First-principles data

HISS predicts that substitutional germanium on the yttrium site (Ge_Y) in bixbyite yttrium(III) oxide (6-coordinate Y site, mean Y–O bond length 2.28 Å, spin-only moments 0 μB (charge +1) and 1 μB (charge 0)) (remark: one charge is never the lowest (negative U); such values missed their lab check) has a relaxation energy (charge +1, from the geometry of charge 0) of 2.80 eV. HISS predicts that the carbon–tin complex (Cᵢ–Sn_Si) in diamond cubic elemental silicon (net spin moment: 0 μB for charge 0, 1 μB for charge -1) (remark: such values missed their lab check) has a relaxation energy (charge 0, from the geometry of charge -1) of 0.12 eV, a Huang Rhys factor (charge 0, from the geometry of charge -1) of 5.0, an effective phonon energy (charge 0, along the 0/-1 configuration coordinate) of 24 meV, a relaxation energy (charge -1, from the geometry of charge 0) of 0.09 eV, a Huang Rhys factor (charge -1, from the geometry of charge 0) of 4.3 and an effective phonon energy (charge -1, along the 0/-1 configuration coordinate) of 21 meV. DD-r2SCAN gives the tin–carbon complex (Sn_Hf–C_O) in monoclinic hafnium dioxide (at the O site with 3 Hf neighbors (average distance 2.08 Å), spin moment 2 μB in the 0 charge state and 1 μB in the -1 charge state, with the -1 charge state in a metastable structure) (remark: one charge is never the lowest (negative U); the spin is unsure; such values missed their lab check) a relaxation energy (charge 0, from the geometry of charge -1) of 1.07 eV, a Huang Rhys factor (charge 0, from the geometry of charge -1) of 28, an effective phonon energy (charge 0, along the 0/-1 configuration coordinate) of 32 meV, a relaxation energy (charge -1, from the geometry of charge 0) of 1.11 eV, a Huang Rhys factor (charge -1, from the geometry of charge 0) of 28 and an effective phonon energy (charge -1, along the 0/-1 configuration coordinate) of 33 meV. DFT (r2SCAN) gives the hydrogen–vacancy complex (Hᵢ–V_Si) in 4H-carborundum in P6₃mc (hexagonal Si site, spin moment 1 μB in charge state 0 and 2 μB in charge state -1) (remark: may be a broken-symmetry spin state; the spin is unsure; such values missed their lab check) a relaxation energy (charge 0, from the geometry of charge -1) of 0.25 eV, a Huang Rhys factor (charge 0, from the geometry of charge -1) of 3.6, an effective phonon energy (charge 0, along the 0/-1 configuration coordinate) of 55 meV, a relaxation energy (charge -1, from the geometry of charge 0) of 0.25 eV, a Huang Rhys factor (charge -1, from the geometry of charge 0) of 3.7 and an effective phonon energy (charge -1, along the 0/-1 configuration coordinate) of 56 meV. DD-r2SCAN gives Ni on Ge's site in rutile GeO2 in P42/mnm (net spin 0 μB at charge 0 and 1 μB at charge -1) (remark: such values missed their lab check) a relaxation energy (charge 0, from the geometry of charge -1) of 1.00 eV, a Huang Rhys factor (charge 0, from the geometry of charge -1) of 15, an effective phonon energy (charge 0, along the 0/-1 configuration coordinate) of 62 meV, a relaxation energy (charge -1, from the geometry of charge 0) of 1.07 eV, a Huang Rhys factor (charge -1, from the geometry of charge 0) of 15 and an effective phonon energy (charge -1, along the 0/-1 configuration coordinate) of 63 meV. DD-r2SCAN gives Mg on Hf's site next to interstitial H in HfZrO4 in Pc (net spin 1 μB at charge -2 and 0 μB at charge -3) (remark: one charge is never the lowest (negative U); a lower electronic state was found; the pair isn't bound at some charges; such values missed their lab check) a relaxation energy (charge -2, from the geometry of charge -3) of 2.37 eV and a relaxation energy (charge -3, from the geometry of charge -2) of 3.15 eV. DD-r2SCAN predicts that the vacancy–boron complex (V_N–B_Si) in β-trisilicon tetranitride (3-coordinate N site, mean N–Si bond length 1.73 Å, spin-only moments 0 μB (charge 0) and 1 μB (charge -1)) (remark: one charge is never the lowest (negative U); such values missed their lab check) has a relaxation energy (charge 0, from the geometry of charge -1) of 0.91 eV, a Huang Rhys factor (charge 0, from the geometry of charge -1) of 18, an effective phonon energy (charge 0, along the 0/-1 configuration coordinate) of 44 meV, a relaxation energy (charge -1, from the geometry of charge 0) of 0.86 eV, a Huang Rhys factor (charge -1, from the geometry of charge 0) of 17 and an effective phonon energy (charge -1, along the 0/-1 configuration coordinate) of 43 meV. DD-r2SCAN gives substitutional zinc on the zirconium site (Zn_Zr) in m-zirconium oxide (net spin moment: 1 μB for charge -1, 0 μB for charge -2) (remark: one charge is never the lowest (negative U); such values missed their lab check) a relaxation energy (charge -1, from the geometry of charge -2) of 1.13 eV, a Huang Rhys factor (charge -1, from the geometry of charge -2) of 31, an effective phonon energy (charge -1, along the -1/-2 configuration coordinate) of 31 meV, a relaxation energy (charge -2, from the geometry of charge -1) of 1.50 eV, a Huang Rhys factor (charge -2, from the geometry of charge -1) of 39 and an effective phonon energy (charge -2, along the -1/-2 configuration coordinate) of 34 meV. HISS gives substitutional rhenium on the molybdenum site (Re_Mo) in 2H-molybdenum(IV) sulfide (net spin moment: 0 μB for charge +1, 1 μB for charge 0) (remark: such values missed their lab check) a relaxation energy (charge +1, from the geometry of charge 0) of 0.26 eV, a Huang Rhys factor (charge +1, from the geometry of charge 0) of 13, an effective phonon energy (charge +1, along the +1/0 configuration coordinate) of 21 meV, a relaxation energy (charge 0, from the geometry of charge +1) of 0.20 eV, a Huang Rhys factor (charge 0, from the geometry of charge +1) of 10 and an effective phonon energy (charge 0, along the +1/0 configuration coordinate) of 19 meV. hybrid DFT (HSE06) gives the phosphorus–arsenic complex (P_Ge–As_Ge) in diamond-cubic germanium (net magnetization 1 μB (q = +1), 0 μB (q = 0), metastable geometry for q = 0) (remark: the pair isn't bound at some charges; such values missed their lab check) a relaxation energy (charge +1, from the geometry of charge 0) of 0.17 eV, a Huang Rhys factor (charge +1, from the geometry of charge 0) of 11, an effective phonon energy (charge +1, along the +1/0 configuration coordinate) of 16 meV, a relaxation energy (charge 0, from the geometry of charge +1) of 0.14 eV, a Huang Rhys factor (charge 0, from the geometry of charge +1) of 10 and an effective phonon energy (charge 0, along the +1/0 configuration coordinate) of 14 meV. HISS gives substitutional molybdenum on the aluminum site (Mo_Al) in sapphire (aluminium oxide) (net magnetization 0 μB (q = -3), 1 μB (q = -4), metastable geometry for q = -3) (remark: a lower electronic state was found; an unsure charge correction; such values missed their lab check) a relaxation energy (charge -3, from the geometry of charge -4) of 1.12 eV, a Huang Rhys factor (charge -3, from the geometry of charge -4) of 15, an effective phonon energy (charge -3, along the -3/-4 configuration coordinate) of 66 meV, a relaxation energy (charge -4, from the geometry of charge -3) of 1.12 eV, a Huang Rhys factor (charge -4, from the geometry of charge -3) of 15 and an effective phonon energy (charge -4, along the -3/-4 configuration coordinate) of 66 meV. HISS predicts that the vacancy–carbon complex (V_Ga–C_As) in zinc-blende gallium(III) arsenide (net spin moment: 2 μB for charge -2, 1 μB for charge -3) (remark: the pair isn't bound at some charges; such values missed their lab check) has a relaxation energy (charge -2, from the geometry of charge -3) of 0.23 eV, a Huang Rhys factor (charge -2, from the geometry of charge -3) of 18, an effective phonon energy (charge -2, along the -2/-3 configuration coordinate) of 12 meV, a relaxation energy (charge -3, from the geometry of charge -2) of 0.37 eV, a Huang Rhys factor (charge -3, from the geometry of charge -2) of 26 and an effective phonon energy (charge -3, along the -2/-3 configuration coordinate) of 14 meV. hybrid DFT (HSE06) gives a titanium vacancy (V_Ti) in anatase titania (net magnetization 1 μB (q = -1), 0 μB (q = -2), metastable geometry for q = -2) (remark: one charge is never the lowest (negative U); such values missed their lab check) a relaxation energy (charge -1, from the geometry of charge -2) of 1.55 eV, a Huang Rhys factor (charge -1, from the geometry of charge -2) of 29, an effective phonon energy (charge -1, along the -1/-2 configuration coordinate) of 49 meV, a relaxation energy (charge -2, from the geometry of charge -1) of 1.52 eV, a Huang Rhys factor (charge -2, from the geometry of charge -1) of 26 and an effective phonon energy (charge -2, along the -1/-2 configuration coordinate) of 55 meV. DD-r2SCAN predicts that a vacancy of N in BN in F-43m (net spin 0 μB at charge +1 and 1 μB at charge 0) (remark: such values missed their lab check) has a relaxation energy (charge +1, from the geometry of charge 0) of 1.11 eV, a Huang Rhys factor (charge +1, from the geometry of charge 0) of 13, an effective phonon energy (charge +1, along the +1/0 configuration coordinate) of 81 meV, a relaxation energy (charge 0, from the geometry of charge +1) of 0.71 eV, a Huang Rhys factor (charge 0, from the geometry of charge +1) of 9.0 and an effective phonon energy (charge 0, along the +1/0 configuration coordinate) of 70 meV. DD-r2SCAN predicts that the nitrogen–lithium complex (N_O–Li_Zn) in monoclinic indium gallium zinc oxide in P2/m (cations ordered, O site, first shell of 2 Ga + 2 Zn with mean distance 1.99 Å, m_tot = 1 μB at q = +3 and 2 μB at q = +2, metastable (not lowest-energy) state at q = +2) (remark: one charge is never the lowest (negative U); such values missed their lab check) has a relaxation energy (charge +3, from the geometry of charge +2) of 1.56 eV, a Huang Rhys factor (charge +3, from the geometry of charge +2) of 54, an effective phonon energy (charge +3, along the +3/+2 configuration coordinate) of 26 meV, an effective phonon energy (charge +2, along the +3/+2 configuration coordinate) of 27 meV and an emission width at 0 K (hole capture at charge +2) of 0.53 eV. DD-r2SCAN predicts that Se on O's site in bixbyite In2O3 in Ia-3 (net spin 0 μB at charge +6 and 1 μB at charge +5) (remark: it has rearranged away from the named sites; one charge is never the lowest (negative U); an unsure charge correction; such values missed their lab check) has a relaxation energy (charge +6, from the geometry of charge +5) of 2.61 eV. hybrid DFT (HSE06) predicts that S on O's site in β-Ga2O3 in C2/m (on the O site with 3 Ga neighbours at a mean 1.91 Å, net spin 0 μB at charge +2 and 1 μB at charge +1) (remark: a lower electronic state was found; one charge is never the lowest (negative U); from an extrapolated curve; such values missed their lab check) has a relaxation energy (charge +1, from the geometry of charge +2) of 2.52 eV. DFT (r2SCAN) predicts that the vacancy–zinc complex (V_Al–Zn_Al) in wurtzite aluminium nitride in P6₃mc (net spin moment: 3 μB for charge +1, 2 μB for charge 0) (remark: the same atoms are lower as another defect; the spin is unsure; may be a broken-symmetry spin state; from an extrapolated curve; such values missed their lab check) has a relaxation energy (charge +1, from the geometry of charge 0) of 0.41 eV and a Huang Rhys factor (charge +1, from the geometry of charge 0) of 6.9. DD-r2SCAN predicts that substitutional gold on the zinc site (Au_Zn) in wurtzite zinc(II) oxide (net spin moment: 1 μB for charge 0, 0 μB for charge -1) (remark: such values missed their lab check) has a relaxation energy (charge 0, from the geometry of charge -1) of 0.85 eV, a Huang Rhys factor (charge 0, from the geometry of charge -1) of 32, an effective phonon energy (charge 0, along the 0/-1 configuration coordinate) of 22 meV, a relaxation energy (charge -1, from the geometry of charge 0) of 1.00 eV, a Huang Rhys factor (charge -1, from the geometry of charge 0) of 50 and an effective phonon energy (charge -1, along the 0/-1 configuration coordinate) of 17 meV. HISS gives C on O's site next to interstitial Li in α-quartz SiO2 in P3221 (net spin 2 μB at charge +1 and 1 μB at charge 0, in a metastable form at charge 0) (remark: the pair isn't bound at some charges; such values missed their lab check) a relaxation energy (charge +1, from the geometry of charge 0) of 1.36 eV, a Huang Rhys factor (charge +1, from the geometry of charge 0) of 24, an effective phonon energy (charge +1, along the +1/0 configuration coordinate) of 49 meV, a relaxation energy (charge 0, from the geometry of charge +1) of 1.41 eV, a Huang Rhys factor (charge 0, from the geometry of charge +1) of 23 and an effective phonon energy (charge 0, along the +1/0 configuration coordinate) of 53 meV. DD-r2SCAN gives Zn on Ga's site next to a vacancy of Ga in wurtzite GaN in P63mc (net spin 1 μB at charge +1 and 0 μB at charge 0) (remark: the same atoms are lower as another defect; such values missed their lab check) a relaxation energy (charge +1, from the geometry of charge 0) of 0.61 eV, a Huang Rhys factor (charge +1, from the geometry of charge 0) of 15, an effective phonon energy (charge +1, along the +1/0 configuration coordinate) of 35 meV, a relaxation energy (charge 0, from the geometry of charge +1) of 0.70 eV, a Huang Rhys factor (charge 0, from the geometry of charge +1) of 16 and an effective phonon energy (charge 0, along the +1/0 configuration coordinate) of 37 meV. HISS gives hydrogen in an interstitial position (Hᵢ) in cubic gallium(III) phosphide (net magnetization 0 μB (q = +1), 1 μB (q = 0), metastable geometry for q = 0) (remark: one charge is never the lowest (negative U); such values missed their lab check) a relaxation energy (charge +1, from the geometry of charge 0) of 0.44 eV, a Huang Rhys factor (charge +1, from the geometry of charge 0) of 15, an effective phonon energy (charge +1, along the +1/0 configuration coordinate) of 28 meV, a relaxation energy (charge 0, from the geometry of charge +1) of 0.20 eV, a Huang Rhys factor (charge 0, from the geometry of charge +1) of 9.1 and an effective phonon energy (charge 0, along the +1/0 configuration coordinate) of 21 meV. DD-r2SCAN predicts that substitutional phosphorus on the sulfur site (P_S) in cubic zinc(II) sulfide (net spin moment: 0 μB for charge +3, 1 μB for charge +2) (remark: it has rearranged away from the named sites; one charge is never the lowest (negative U); such values missed their lab check) has a relaxation energy (charge +2, from the geometry of charge +3) of 2.40 eV. DD-r2SCAN gives interstitial H in cubic BAs in F-43m (net spin 0 μB at charge +1 and 1 μB at charge 0) (remark: such values missed their lab check) a relaxation energy (charge +1, from the geometry of charge 0) of 0.20 eV, a Huang Rhys factor (charge +1, from the geometry of charge 0) of 6.8, an effective phonon energy (charge +1, along the +1/0 configuration coordinate) of 29 meV, a relaxation energy (charge 0, from the geometry of charge +1) of 0.26 eV, a Huang Rhys factor (charge 0, from the geometry of charge +1) of 8.3 and an effective phonon energy (charge 0, along the +1/0 configuration coordinate) of 31 meV.